Crystal & Symmetry & Theory & Mean distance d$_{avg}$ of the 6 nearest atoms from the In site [angstrom] \\
\hline
In & No. 12 & PBEsol & 3.129 \\
InTaCl$_8$ & No. 3 & PBE+D3(BJ) & 2.768 \\